{"compound": "gas-phase ion-pair formation e⁻ + SiH2(OiPr) → SiH2⁻ + OiPr⁺ (rearranged) + e⁻", "method": "r²SCAN-D4//ωB97X-D3(BJ)", "remark": "not checked against measurements", "0 K thermochemical threshold energy [eV]": 8.23}
{"compound": "gas-phase dissociative ionization e⁻ + Ir(CNMe) → Ir⁺ + CNMe + 2 e⁻", "system": "CNMe: methyl isocyanide", "method": "r²SCAN-D4//ωB97X-D3(BJ)", "remark": "not checked against measurements; a ground state's spin is unsure", "0 K thermochemical threshold energy [eV]": 11.95}
{"compound": "reaction MoClBr(g) + e⁻ → MoCl⁺(g) + Br(g) + 2e⁻", "method": "ωB97M-V//ωB97X-D3(BJ)", "remark": "not checked against measurements", "0 K thermochemical threshold energy [eV]": 11.25}
{"compound": "reaction OCH3(g) + e⁻ → CH3⁺(g) + O⁻(g) + e⁻", "system": "parent molecule: methoxy radical", "method": "PBE0-D3(BJ)//ωB97X-D3(BJ)", "remark": "not checked against measurements", "0 K thermochemical threshold energy [eV]": 12.55}
{"compound": "gas-phase ion-pair formation e⁻ + 1,3-C4H6 → CH2CHCHCH⁺ (rearranged) + H⁻ + e⁻", "system": "parent molecule: 1,3-butadiene", "method": "CCSD(T)//ωB97X-D3(BJ)", "remark": "not checked against measurements", "0 K thermochemical threshold energy [eV]": 11.12}
{"compound": "capture of a free electron by vapor-phase CoI(CO)2 with dissociation to CoI(CO)⁻ + CO", "method": "ωB97M-V//ωB97X-D3(BJ)", "remark": "not checked against measurements; spin-contaminated", "0 K thermochemical threshold energy [eV]": -0.85}
{"compound": "gas-phase ion-pair formation e⁻ + GaMe2(CH2Ph) → GaMe(CH2Ph)⁺ + CH3⁻ + e⁻", "method": "r²SCAN-D4//ωB97X-D3(BJ)", "remark": "not checked against measurements", "0 K thermochemical threshold energy [eV]": 8.92}
{"compound": "gas-phase dissociative electron attachment e⁻ + Cu(acac)(SMe2) → Cu(SMe2) + acac⁻", "system": "acac: acetylacetonato", "method": "r²SCAN-D4//ωB97X-D3(BJ)", "remark": "not checked against measurements", "0 K thermochemical threshold energy [eV]": 1.54}
{"compound": "gas-phase dissociative electron attachment e⁻ + Htfac → tfac⁻ + H", "system": "parent molecule: trifluoroacetylacetone (enol), tfac: the neutral radical of the trifluoroacetylacetonato ligand", "method": "ωB97M-V//ωB97X-D3(BJ)", "remark": "not checked against measurements", "0 K thermochemical threshold energy [eV]": 0.63}
{"compound": "gas-phase dissociative electron attachment e⁻ + ZnMe(SH) → Zn(SH)⁻ + CH3", "method": "ωB97M-V//ωB97X-D3(BJ)", "remark": "not checked against measurements", "0 K thermochemical threshold energy [eV]": 1.40}
{"compound": "the gas-phase dissociative ionization e⁻ + Al(iPr) → Al⁺ + iPr + 2 e⁻", "method": "r²SCAN-D4//ωB97X-D3(BJ)", "remark": "not checked against measurements", "0 K thermochemical threshold energy [eV]": 8.42}
{"compound": "gas-phase ion-pair formation e⁻ + SnEt2Cl2 → SnEtCl2⁻ + C2H5⁺ + e⁻", "method": "r²SCAN-D4//ωB97X-D3(BJ)", "remark": "not checked against measurements", "0 K thermochemical threshold energy [eV]": 7.72}